Calculated properties

1. HIrSSe [R3m, No. 160]: MACE-MPA-0 (machine-learned potential) elastic constant C44 5.01 GPa, Poisson's ratio (Hill average) 0.323
2. Ir2CuAl [Fm-3m, No. 225]: HSEsol elastic constant C44 160.8 GPa, Poisson's ratio (Hill average) 0.295, longitudinal speed of sound in a polycrystal 5.332 km/s, transverse speed of sound in a polycrystal 2.873 km/s, elastic Debye temperature 407.6 K
3. BaNa2Mg [Fm-3m, No. 225]: PBEsol elastic constant C44 7.10 GPa, Drude plasma energy (mean over directions) 3.381 eV, resistivity times mean free path, ρλ (mean over directions) 21.34 10⁻¹⁶ Ω m², Poisson's ratio (Hill average) 0.361
4. MoPd6Al [P4/mmm, No. 123]: EAM (force field) elastic constant C44 59.75 GPa, Poisson's ratio (Hill average) 0.389, longitudinal speed of sound in a polycrystal 4.406 km/s, transverse speed of sound in a polycrystal 1.881 km/s, elastic Debye temperature 254.6 K
5. SrPdP [P-6m2, No. 187]: SevenNet-0 (machine-learned potential) elastic constant C44 15.36 GPa, Poisson's ratio (Hill average) 0.376, longitudinal speed of sound in a polycrystal 4.212 km/s, transverse speed of sound in a polycrystal 1.877 km/s, elastic Debye temperature 224.1 K
6. In4SnS3 [I4/mmm, No. 139]: PET-MAD-S 1.6 (machine-learned potential) elastic constant C44 5.93 GPa, Poisson's ratio (Hill average) 0.364, longitudinal speed of sound in a polycrystal 3.671 km/s, transverse speed of sound in a polycrystal 1.697 km/s, elastic Debye temperature 198.5 K
7. Sr2CuZn [R3m, No. 160]: MACE-MPA-0 (machine-learned potential) elastic constant C44 8.27 GPa, Poisson's ratio (Hill average) 0.273, longitudinal speed of sound in a polycrystal 3.025 km/s, transverse speed of sound in a polycrystal 1.690 km/s, elastic Debye temperature 173.7 K
8. Mg3Sc3Au2 [P-62m, No. 189]: PET-OMat-S (machine-learned potential) elastic constant C44 35.30 GPa, Poisson's ratio (Hill average) 0.320, longitudinal speed of sound in a polycrystal 4.236 km/s, transverse speed of sound in a polycrystal 2.179 km/s, elastic Debye temperature 260.4 K
9. Ni3CuAl2 [P3m1, No. 156]: PET-OMat-S (machine-learned potential) elastic constant C44 55.24 GPa, Poisson's ratio (Hill average) 0.329, longitudinal speed of sound in a polycrystal 5.678 km/s, transverse speed of sound in a polycrystal 2.865 km/s, elastic Debye temperature 414.3 K
10. GaAl3As2Sb2 [P3m1, No. 156]: PBEsol elastic constant C44 25.78 GPa, Poisson's ratio (Hill average) 0.277, Vickers hardness (empirical estimate) 4.689 GPa, longitudinal speed of sound in a polycrystal 4.808 km/s, transverse speed of sound in a polycrystal 2.668 km/s, elastic Debye temperature 299.1 K
11. Mg3CuAg2 [P4/mmm, No. 123]: PET-MAD-S 1.6 (machine-learned potential) elastic constant C44 57.31 GPa, Poisson's ratio (Hill average) 0.308, longitudinal speed of sound in a polycrystal 4.413 km/s, transverse speed of sound in a polycrystal 2.323 km/s, elastic Debye temperature 300.5 K
12. MgCdHgSe3 [P3m1, No. 156]: PET-OMat-S (machine-learned potential) elastic constant C44 13.25 GPa, Poisson's ratio (Hill average) 0.346, longitudinal speed of sound in a polycrystal 3.417 km/s, transverse speed of sound in a polycrystal 1.657 km/s, elastic Debye temperature 180.1 K